{"compound": "rhombohedral lithium vanadium fluoride Li2VF6", "space_group": "R-3", "method": "r2SCAN+rVV10", "mass density [g/cm³]": 3.22, "decomposition energy (negative if stable) [meV atom⁻¹]": 52, "cohesive energy [eV/atom]": 4.68}
{"compound": "orthorhombic cesium telluride Cs2Te2", "space_group": "Cmmm", "method": "r2SCAN+rVV10", "K0 [GPa]": 15}
{"compound": "orthorhombic hafnium germanide HfGe", "space_group": "Cmcm", "system": "(010)-oriented surface, slab: large", "method": "the study of adsorption in HSE06 (starting from r2SCAN's structures)", "H adsorption energy (HSE06) [eV]": 0.33}
{"compound": "orthorhombic zirconium copper nitride Zr3CuN", "space_group": "Cmcm", "method": "r²SCAN", "E_form [eV/atom]": -0.95}